DFT results

HISS predicts that the AuCoHf2(001) surface (space group P21/m, no. 11) (12.2 Å film) (remark: doubtful: it includes the strain energy of another functional's geometry) has a surface formation energy of 1.78 J/m2.
HLE16 gives Bi2Sb4SeTe8 (space group Cm, no. 8) a hole effective mass mh* harmonically averaged over directions of 0.241 m_e.
DFT (r2SCAN) gives the Ga2TiZr2(100) surface (space group P4/mbm, no. 127) (7.0 Å film) an electronic DOS in a window of about ±0.2 eV centered on the Fermi energy of 0.627 states/eV per atom, a spin polarization P close to the Fermi level of 1.33 % and a largest atomic spin magnetic moment of 1.212 μ_B.
hybrid DFT (HSE06) gives SnAuCu (space group I4/mmm, no. 139) (remark: doubtful: it includes the strain energy of another functional's geometry) a formation energy per atom of -0.10 eV/atom.
DFT (PBEsol) predicts that neutral zinc on the magnesium site in ordered Mg0.2Zn0.8 (space group C2/m, no. 12) (30-atom cell, Zn-rich) has a formation energy of 0.23 eV.
DFT (r2SCAN) predicts that the InCu8(110) surface (space group I4/mmm, no. 139) (11.0 Å film) has a work function φ of 4.43 eV.
DFT (PBEsol) predicts that the (100) surface of YRuZn2 (space group I4/mmm) (8.0 Å film) has an electronic DOS in a window of about ±0.2 eV centered on the Fermi energy of 0.700 states/eV per atom.
DFT (PBEsol) gives Mo2VNb3Si2 (space group Pmm2, no. 25) a formation energy per atom of -0.45 eV/atom.
HSEsol gives molybdenum-site silver (site 2 of 3) in Mo3W2Nb2C7 (space group P3m1, no. 156) (16.7% Ag) an electronic DOS in a window of about ±0.4 eV centered on the Fermi energy of 0.254 states/eV per atom.
DFT (PBEsol) gives RbVCl6 (space group Imm2) an a-axis length of 6.883 angstrom, a lattice parameter b of 6.909 angstrom, a c lattice constant of 9.719 angstrom, a mass density of 2.509 g/cc, a mean nearest-neighbour distance of 2.403 angstrom and an average distance from Rb to its 12 nearest neighbors of 3.449 angstrom.
HISS gives the ordered Cd0.4Zn0.6S0.8Se0.2(010) surface (space group Imm2, no. 44) (7.9 Å film) a computed band gap of 2.90 eV.
DFT (PBEsol) predicts that MnRbSe2 (space group I-4m2, no. 119) has a cell volume per atom of 26.8 Å^3/atom.
r2SCANh gives VKS2O8 (space group R-3, no. 148) (remark: doubtful) a computed largest spacing between adjacent energy levels near the Fermi level of 2.484 eV.
hybrid DFT (HSE06) gives a 2D slab of ordered GeSe0.5Te0.5 (space group Pmc21, no. 26) (1 layer) a computed band gap of 1.27 eV.
DFT (r2SCAN) gives Ge substituting for P (site 1 of 2) in Ga4P3Sb (space group Amm2) (16.7% Ge) an a-axis length of 3.968 angstrom, a lattice parameter b of 8.050 angstrom, a c lattice constant of 11.29 angstrom, an avg. dopant–NN distance (4 neighbors) of 2.424 angstrom and a change in cell volume per atom of 1.243 %.
r2SCAN+SOC predicts that the (100) surface of AuSnBi2 (space group Pmmn) (5.9 Å film) (remark: doubtful) has an electronic DOS in a window of about ±0.2 eV centered on the Fermi energy of 0.592 states/eV per atom.
DFT (r2SCAN) predicts that molybdenum-site tantalum in wolframite-type MoMgO4 (1 in 4) has a substitution energy of -0.77 eV.
hybrid DFT (HSE06) predicts that the Cu5Ge(100) surface (space group Cmmm, no. 65) (7.3 Å film) has a work function φ of 4.55 eV.
DFT (r2SCAN) gives antiperovskite PtCr3N (remark: not the ground state; doubtful) an electronic DOS in a window of about ±0.4 eV centered on the Fermi energy of 1.218 states/eV per atom.
r2SCAN+SOC predicts that a neutral Nb-on-Ti antisite in TiNb2Ru4Al (space group R-3m) (32-atom cell) has an electronic DOS in a window of about ±0.4 eV centered on the Fermi energy of 0.591 states/eV per atom.
DFT (PBEsol) predicts that the AlCu3Ti2(100) surface (space group Cmmm, no. 65) (8.3 Å film) has a work function φ of 4.32 eV.
r2SCAN+SOC predicts that germanium-site arsenic (site 5 of 8) in ordered Sn0.1875Si0.3125Ge0.5 (space group R3m, no. 160) (1 in 24) has an electronic DOS in a window of about ±0.4 eV centered on the Fermi energy of 0.132 states/eV per atom.
hybrid DFT (HSE06) predicts that TaNbPd (space group P4/nmm) has an electronic DOS in a window of about ±0.4 eV centered on the Fermi energy of 0.617 states/eV per atom.
DFT (PBEsol) predicts that the (110) surface of CrTiZrN3 (space group I4mm) (6.5 Å film) has a net spin moment of 0.44 Bohr magnetons per atom.
SOGGA gives the Sc5Sb4Se(010) surface (space group Immm, no. 71) (8.6 Å film) a work function φ of 3.82 eV.
MS2 gives neutral silicon on the molybdenum site in MoW2SiC4 (space group P3m1, no. 156) (32-atom cell, from the pure elements) (remark: doubtful: it includes the strain energy of another functional's geometry) a formation energy of -0.66 eV.
DFT (r2SCAN) predicts that neutral copper on the cobalt site (4-fold site) in Co3CuY2Ge4 (space group P-4m2, no. 115) (30-atom cell) has an electronic DOS in a window of about ±0.4 eV centered on the Fermi energy of 0.579 states/eV per atom, a spin polarization P close to the Fermi level of -6.29 %, a total spin moment per cell of 2.443 μ_B and a largest atomic spin magnetic moment of 1.524 μ_B.
DFT (PBEsol) gives the In8Co(10-10) surface (space group P-62m, no. 189) (20.2 Å film) an electronic DOS in a window of about ±0.2 eV centered on the Fermi energy of 0.528 states/eV per atom.
hybrid DFT (HSE06) gives Cs2AsPS6 (space group Imm2, no. 44) an average distance from As to its 4 nearest neighbors of 2.172 angstrom.
DFT (r2SCAN) predicts that the ordered BeSn0.5Si0.5P2(100) surface (space group I-4, no. 82) (7.8 Å film) has a surface formation energy of 1.26 J/m2.
optB88-vdW predicts that Y2SSeH2 (space group P-3m1, no. 164) (remark: doubtful: it includes the strain energy of another functional's geometry) has a formation energy per atom of -1.66 eV/atom.
DFT (PBEsol) gives the Cu5Ni(010) surface (space group Amm2, no. 38) (7.5 Å film) an electronic DOS in a window of about ±0.2 eV centered on the Fermi energy of 0.453 states/eV per atom.